H-passivated Si(100)-2×1 surface with H–Si–Si–H dimers, ordered monolayer of the alkene C9H10 (Si-H* + R-CH=CH2 → Si-CH2CH2R*, R = benzyl), 3.38 molecules per nm², 2 per cell by r2SCAN+rVV10 on rev-vdW-DF2 geometries (remark: this kind of calculation missed its lab check; such changes were mostly too negative) → change in work function on coating (the step in the vacuum level, with no band bending) -0.55 eV
tetragonal SrTiO3(001), SrO-ended, hydroxylated and restructured, bearing OH bridged between two Sr as well as lattice OH, with 3.3 OH nm⁻² replaced by Cl, 1.21 nm² cell by r2SCAN+rVV10 (remark: from a provisional projection) → mean Cl-Sr ICOHP (added Cl bonded to 2 Sr) -1.05 eV, mean Cl-Sr bond order ICOBI (added Cl bonded to 2 Sr) 0.16
gaseous MoCpH(CO), name: carbonyl(cyclopentadienyl)hydridomolybdenum by CCSD(T)//ωB97X-D3(BJ) (remark: not checked against measurements; a ground state's spin is unsure) → adiabatic electron affinity 1.39 eV, anion vertical detachment energy 1.84 eV
Lu substituting for Mo in free-standing monolayer 2H-MoS2 by rev-vdW-DF2 (remark: such values missed their lab check) → transition level above valence band (-1/-2) 1.82 eV, transition level below conduction band (-1/-2) -0.09 eV, transition level relative to the vacuum level (-1/-2) -4.34 eV
gas-phase formation of RuH2(O)F2 and SiH3F from RuH(O)F3 and SiH4 via ligand exchange by PW6B95-D3(BJ)//ωB97X-D3(BJ) (remark: not checked against measurements; a species has a lower, rearranged form) → reaction enthalpy at 298 K -158.7 kJ/mol
diamond (C), substitutional W impurity, charge +1, spin 1/2, about D2d symmetry, nucleus: C with 4 C at 1.52 to 1.55 Å, 3.94 Å from the atom with the most spin, mean of 8 alike by DD-PBE0 on HSE06 geometries → isotropic ¹³C hyperfine coupling a 2.20 MHz, axial ¹³C hyperfine coupling b (A∥ = a + 2b) 0.56 MHz, net spin on the atom (in its Voronoi cell) 0.003 electrons
tantalum nitride (TaN) (P-62m), Sc diffusing by the vacancy mechanism, on Ta's site, paired with a vacancy of Ta, rich limits set by the pure elements or spontaneous vacancies, ignoring other compounds by PBEsol on r2SCAN geometries (remark: the same calculation in r2SCAN missed its lab check; may not be converged with the cell's size; diffusion in real samples may be far faster) → activation energy of diffusion with equilibrium vacancies (Ta-rich) 7.25 eV, activation energy of diffusion with equilibrium vacancies (N-rich) 4.56 eV
α-Al2O3 (R-3c), Ge on Al's site next to N on O's site, charge -1, spin 1/2, about C1 symmetry, nucleus: N with 1 Ge at 1.79 Å and 3 Al at 1.84 to 1.93 Å, part of the defect, 1.79 Å from the atom with the most spin by hybrid DFT (HSE06) (remark: this charge is never the stable one) → isotropic ¹⁴N hyperfine coupling a 27.2 MHz, axial ¹⁴N hyperfine coupling b (A∥ = a + 2b) 5.63 MHz, quadrupole coupling eQVzz/h of ¹⁴N 1.93 MHz, field-gradient asymmetry η 0.46, net spin on the atom (in its Voronoi cell) 0.098 electrons, net s spin on the atom (in its PAW sphere) 0.010 electrons
cleavage, in aqueous solution, of the Si-N bond of the cluster Si(NH2)2(OH)-NHSiH3 (representing silicon nitride) by NH2OH acting through its O atom, 3 further explicit waters, etchant at 1 mol/L, associative path by ωB97M-V/C-PCM//B3LYP-D4 (remark: this method missed its lab check; in ωB97M-V/SMD it lies below a neighboring minimum, so is no barrier from that side) → Gibbs energy of the third transition state relative to the separated reactants (H transfer, 25 °C) 55.9 kJ/mol
monoclinic Ga2O3, complex of N on the O site and Li on the Ga site, charge +1, at a 3-fold site of O and a 4-fold site of Ga, C1 symmetry, local vibrational mode: the only one, mainly a stretch of O-N by DFT (r2SCAN) (remark: its lab check passed, but had no case like this) → harmonic wavenumber 1316 cm-1, harmonic wavenumber (¹⁵N in place of ¹⁴N at the defect's N) 1291 cm-1, harmonic wavenumber (¹⁸O in place of ¹⁶O at an O 1.28 Å from the defect's N) 1284 cm-1
hydroxylated m-HfO2(-111) slab with 2.3 singly coordinated and 2.3 bridge-bonded OH groups per nm² of surface, Cl atom (in Cl5W; bonded to W, and to Hf of the surface) of reacted WCl6 (split into Cl5W (on Hf and O) and Cl (on Hf)), coverage 0.76 per nm² by r2SCAN+rVV10 (remark: other products may be lower) → bond length Cl-W 2.50 Å, bond length Cl-Hf (to the surface) 2.78 Å, height above the adsorbate-free surface's top heavy atom 1.0 Å
amorphous mixed oxide of indium, gallium and zinc in the atomic proportions 3:2:1, O atom (bonded to 2 In and 1 Zn at 1.89 to 2.07 Å), defect-free, quenched sample 8 by LAK on r2SCAN geometries (remark: such values missed their lab check; a learned potential made the glass) → quadrupole coupling C_Q of ¹⁷O 3.85 MHz
gallium phosphide (GaP) (P63mc), wurtzite structure, in tension along [0001], other stresses relaxed by DFT (r2SCAN) → stiffness of the softest long-wavelength acoustic wave (at 12.5% tensile strain) 29.1 GPa
rutile TiO2, Os on the Ti site, charge -1, spin 1/2, about C2h symmetry, nucleus: Os with 6 O at 2.00 to 2.06 Å, part of the defect and with the most spin by hybrid DFT (HSE06) (remark: transition-metal guests' couplings missed their lab check; the orbital term is left out, and may be large; the isotropic part lacks core polarization; in a test radical the isotropic part was over 25% off the all-electron value) → axial ¹⁸⁹Os hyperfine coupling b (A∥ = a + 2b) -77.7 MHz
W (Pm-3n), Sn in solid solution by PBEsol on r2SCAN geometries (remark: the same calculation in r2SCAN missed its lab check on differences between solutes) → equilibrium activation energy of diffusion by vacancies, from its most stable site 6.18 eV
BN (F-43m), interstitial Mg, neutral by hybrid DFT (HSE06) (remark: from a small supercell, whose images affect the defect strongly) → distance from Mg to N (the nearest N) 1.76 Å, stretching force constant between Mg and N (the nearest N) 26.3 eV/Å², distance from Mg to B (the nearest B) 1.83 Å, stretching force constant between Mg and B (the nearest B) 21.4 eV/Å², distance from Mg to N (the 2nd to 3rd nearest N) 1.85 Å, stretching force constant between Mg and N (the 2nd to 3rd nearest N) 15.6 eV/Å²
H2* dissociation to 2 H* on the Ir(211) surface covered with 2.2 EtCp per nm², 1.82 nm² cell by RPBE//rev-vdW-DF2 (remark: the saddle is mainly another motion than the bond's breaking; the clean surface's cell may differ in width; the clean surface's value is doubtful) → energy of the transition state less that on the clean surface, both relative to the gas 0.02 eV
4H-SiC (P63mc), F on C's site next to vanadium (V, which isn't a vacancy) on Si's site, 4H polytype, charge -1, spin 3/2, on the hexagonal site of Si and the quasi-cubic site of C, about Cs symmetry, nucleus: C with 3 Si at 1.84 to 1.85 Å and 1 V at 2.13 Å, 2.13 Å from the atom with the most spin, mean of 2 alike by hybrid DFT (HSE06) → principal ¹³C hyperfine value (smallest in size) -8.87 MHz, principal ¹³C hyperfine value (middle in size) -9.43 MHz, principal ¹³C hyperfine value (largest in size) -10.1 MHz, core-polarization part of the isotropic ¹³C hyperfine coupling 1.29 MHz
ZrC (Fm-3m), Mo on Zr's site by RPBE on r2SCAN geometries (remark: not checked against measurements) → solution energy (against bulk Mo and bulk Zr) 1.92 eV
hydroxylated wurtzite ZnO(10-10), with 3.0 terminal OH, 3.0 bridging OH and 3.0 H2O per nm², surface O atom (bonded to 2 H; accepting an H bond from O, donating an H bond to O, donating an H bond to S; 0.7 Å above the adsorbate-free surface's top heavy atom) beside reacted EtSH (split into C2H5S (on Zn) and H2O (with OH from the slab, with no bond to the surface)), coverage 0.75 per nm² by r2SCAN on r2SCAN+rVV10 geometries (remark: other products may be lower) → Bader charge of O (ground state) -1.31 e, Bader charge of O (with the core hole, counting its charge) -0.81 e
hydroxylated m-ZrO2(-111) slab with 4.5 bridge-bonded OH per nm² of surface, surface O atom (bonded to H and Zr, and to Ti of the adsorbate; 0.9 Å above the adsorbate-free surface's top heavy atom) beside intact adsorbed TiCl4, coverage 0.75 per nm² by PBEsol ΔSCF on r2SCAN+rVV10 geometries (remark: its lab check passed, but had no case like this; a bond of the surface opens) → core-level O 1s binding energy (from the vacuum level of the adsorbate-free surface, calibrated to one measured line) 536.46 eV, core-level O 1s binding-energy shift (relative to the substrate's own line) 1.64 eV
amorphous-phase Zr2Al2O7, reaction Zr-O + H2 → Zr-H + H-O of one molecule with one Zr-O bond, at one 2.21 Å bond picked as typical, with the attacked Zr bonded to 7 O, and the leaving O to 2 Al and 1 Zr at angles of 97° and 139° to the bond by PBE0-D3(BJ) on r2SCAN+rVV10 geometries (remark: a learned potential made the glass; the attacked bond doesn't fully break) → calculated gap of the cell at Γ (in the product) 5.76 eV
protonolysis reaction MoO2Cl2(g) + CH3CH2OH(g) → MoO2(CH3CH2O)Cl(g) + HCl(g) by transition-state theory with Eckart tunneling on ωB97M-V//ωB97X-D3(BJ) (remark: this method missed its lab check on rates) → log10 of the rate constant in cm³ molecule⁻¹ s⁻¹ (100 °C, high-pressure limit) -18.3, log10 of the rate constant in cm³ molecule⁻¹ s⁻¹ (200 °C, high-pressure limit) -17.6, log10 of the rate constant in cm³ molecule⁻¹ s⁻¹ (300 °C, high-pressure limit) -17.1, log10 of the rate constant in cm³ molecule⁻¹ s⁻¹ (400 °C, high-pressure limit) -16.8
layered hexagonal (held flat) AlN with Zn on 16.7% of the cation sites and Si on 16.7% of the cation sites, clamped to the wurtzite phase's (0001) plane at -1% biaxial strain, one quasi-random Al32Zn8Si8N48 cell by DFT (LDA) (remark: the same calculation in HSE06 missed its lab check) → calculated band gap (counting any defect levels) 2.6 eV